First-principles data

hybrid DFT (HSE06) gives Y8O10(O2)F2 in P-1 a calculated smallest direct gap of 5.15 eV.
hybrid DFT (HSE06) predicts that In2(CN2)3 in R-3c has a calculated smallest direct gap of 3.39 eV and a calculated band gap with SOC of 3.39 eV.
DFT (r2SCAN) predicts that orthorhombic perovskite CaZrO3 has a calculated smallest direct gap of 4.58 eV.
DFT (r2SCAN) predicts that Pb2YSbO6 in C2 has a calculated smallest direct gap of 3.30 eV.
hybrid DFT (HSE06) predicts that BeWN2 in R3m has a calculated smallest direct gap of 2.04 eV.
hybrid DFT (HSE06) gives Li3N in P63/m a calculated smallest direct gap of 0.23 eV.
DFT (r2SCAN) gives Hf3Zr3Mo4N6S8Br3F3 in P3 a calculated smallest direct gap of 1.93 eV.
hybrid DFT (HSE06) gives SrLa2ZnO5 in I4/mcm a calculated smallest direct gap of 5.01 eV.